Simulation summary

## rhombohedral Ga2LuLaO6 [No. 155]
HSE results
remark: doubtful: the cell and its end members may not have kept one structure
energy relative to the composition-weighted average of LaGaO3 and LuGaO3 in their R-3c forms: 17.12 meV/atom

## Ca2MnO4 (dicalcium manganate), (010)-oriented slab, ≈14-Å-thick layer with the outermost Ca substituted by Pb, indices in the ordered crystal's lattice basis
HSE results
electron affinity (EA): 3.52 eV

## cubic BiPtS [No. 198], (001) face, film thickness 12.6 Å
r2SCAN+SOC results
calculated E_gap: 0.00 eV

## monoclinic SnGeSi4 [No. 6], point defect B_Si (site 4 of 8), site fraction 1/16
r²SCAN results
remark: doubtful
substitution energy: 0.84 eV

## tetragonal Ga3NiSr [No. 107], (100) face, film thickness 6.4 Å
GGA-PBEsol results
surface formation energy: 1.06 J m⁻²

## rhombohedral Au2Ti2C [No. 166]
GGA-PBEsol results
single-crystal elastic constant C33: 287.6 GPa
single-crystal elastic constant C44: 66.76 GPa
Poisson's ratio (Voigt–Reuss–Hill average): 0.325
speed of sound (longitudinal, polycrystalline): 4.699 km s⁻¹
transverse sound velocity vt of the polycrystalline aggregate: 2.393 km s⁻¹
ΘD (elastic): 329.1 K

## Nb2MoRu [Fm-3m], Pb substituting for Mo, 1 in 8
r²SCAN results
unit-cell parameter a: 6.407 Å
⟨d⟩ from the doped site to its 8 NNs: 2.878 Å
per-atom volume change ΔV/V0: 1.526 %

## monoclinic ScBr2I [No. 12], point defect Zr_Sc, site fraction 1/8
optB86b-vdW results
remark: doubtful: it includes the strain energy of another functional's geometry
substitution energy: 1.77 eV

## orthorhombic Al4CuPdY2 [No. 38], point defect Ni_Cu, site fraction 1/4
GGA-PBEsol results
substitution energy: -0.63 eV

## body-centered tetragonal gallium, (110) face, film thickness 10.0 Å
r²SCAN results
remark: doubtful
electronic DOS in a window of about ±0.2 eV centered on the Fermi energy: 0.514 states/eV per atom

## CdSnGePAs [P1], Te substituting for As, 1 in 7
r2SCAN+SOC results
remark: doubtful: it includes the strain energy of another functional's geometry
substitution energy: 0.42 eV

## orthorhombic BiCoO3 (bismuth cobaltite) [No. 62], point defect Bi_Co[0], supercell of 40 atoms
HSEsol results
M_tot per cell: 0.000 μ_B
max. atomic spin moment ms: 0.026 μ_B

## monoclinic InZr2 [No. 12]
MACE-MPA-0 (machine-learned potential) results
remark: without LO-TO splitting
highest-frequency Γ mode without LO–TO splitting: 166 cm-1

## BaCa2P2 [P-3m1], neutral Ba vacancy, 45-atom cell
PBEsol+D3(BJ) results
M_tot per cell: 1.965 μ_B
max. atomic spin moment ms: 0.178 μ_B

## orthorhombic Cd5Rb2As4 [No. 63], point defect In_Cd (site 3 of 3), site fraction 1/20
HSE results
calculated occupied-unoccupied gap: 0.000 eV

## trigonal Mo3TiS2Se6 [No. 156], point defect Va_S[0] (site 1 of 2), supercell of 48 atoms
DFT-LDA results
electronic DOS in a window of about ±0.4 eV centered on the Fermi energy: 0.233 states/eV per atom